{"compound": "Sr2CaIr", "space_group": "Pnma", "method": "r2SCAN", "interband contribution to ε2 at 0.5 eV": 42, "interband contribution to ε2 at 0.75 eV": 21, "interband contribution to ε2 at 1 eV": 21, "interband contribution to ε2 at 1.25 eV": 21, "interband contribution to ε2 at 1.5 eV": 14, "interband contribution to ε2 at 2 eV": 14}
{"compound": "orthorhombic Sr₂Zn₂Sn₃ intermetallic", "space_group": "Cmcm", "method": "r2SCAN", "strontium 4d density of states at the Fermi energy per eV per strontium atom": 0.28, "zinc 3d density of states at the Fermi energy per eV per zinc atom": 0.008, "tin 5s density of states at the Fermi energy per eV per tin atom": 0.026, "tin 5p density of states at the Fermi energy per eV per tin atom": 0.29}
{"compound": "monoclinic V₅W₂Mo₅ intermetallic", "space_group": "C2/m", "method": "r2SCAN", "elastic modulus c44 [GPa]": 131, "elastic modulus c55 [GPa]": 63.9, "elastic modulus c66 [GPa]": 67.8, "elastic modulus c15 [GPa]": 3.4, "elastic modulus c25 [GPa]": -2.4, "elastic modulus c35 [GPa]": 2.9}
{"compound": "LaNiBi2", "space_group": "P4/nmm", "method": "r2SCAN+rVV10", "centre of gravity of the occupied Bi 6s states with respect to the Fermi energy [eV]": -11.01, "occupation n_6p per Bi atom": 3.4, "centre of gravity of the occupied Bi 6p states with respect to the Fermi energy [eV]": -2.74}